DFT results

Cs2GaH4I [P4/nbm]
functional: r2SCAN
enthalpy of formation: -0.63 eV per atom

cadmium iron selenide (Cd3FeSe4) [P-4m2]
functional: r2SCAN
enthalpy of formation: -0.63 eV per atom

erbium trichloride (ErCl3) [R32]
functional: vdW-DF3-opt2
enthalpy of formation: -2.45 eV per atom
lab value: ErCl3 (C2/m): formation enthalpy = -959.5 kJ/mol

Hf5Pd14 [P4/m]
functional: r2SCAN
enthalpy of formation: -0.78 eV per atom

GaTeI [Pnnm]
functional: PBE
enthalpy of formation: -0.43 eV per atom

potassium nickel antimonide (KNiSb) [P63/mmc]
functional: r²SCAN+rVV10
enthalpy of formation: -0.13 eV per atom

Cs4AgBiSe [R3m]
functional: r2SCAN
enthalpy of formation: -0.72 eV per atom

sodium iron oxide (Na3Fe5O9) [P21]
functional: r²SCAN+U
enthalpy of formation: -1.72 eV per atom

iron cobalt phosphide (FeCo2P) [I-4]
functional: PBE
enthalpy of formation: -0.38 eV per atom

CuMo2O7 [P-1]
functional: r2SCAN
enthalpy of formation: -1.76 eV per atom

radium dichloride (RaCl2) [Fm-3m], spin-paired calculation
functional: rev-vdW-DF2
enthalpy of formation: -2.72 eV per atom

plumbous fluoride (PbF2) [P31m]
functional: HSE06
enthalpy of formation: -2.35 eV per atom
lab value: PbF2 (phase not stated): formation enthalpy = -159 kcal/mol (298 K)

LaAsOS2 [P21/c]
functional: PBE
enthalpy of formation: -1.68 eV per atom

Hf2WRe3 intermetallic [P63/mmc]
functional: r2SCAN
enthalpy of formation: -0.38 eV per atom

La5Sn3 intermetallic [I4/mcm]
functional: PBE
enthalpy of formation: -0.69 eV per atom

Ag2AlTe2I [I-4m2]
functional: r²SCANh
enthalpy of formation: -0.42 eV per atom